First-principles data

crystal  case  theory  remark  diagonal component of the surface stress tensor along the 5.01 Å cell edge (tension positive) [N/m]  surface stress perpendicular to the 5.01 Å cell edge (tensile positive) [N/m]  unsigned shear surface stress along the cell's 5.01 Å side [N/m]
Pca2_1 HfO2 (001) slab in vacuum (12 cation layers)  polar axis c, with 2 H2O taken up on each face and 1 × (H⁺ taken off on the positive face and H⁺ added on the negative face) per 26 Å² cell  r2SCAN+rVV10  not checked against measurements  0.33  -1.09  0.41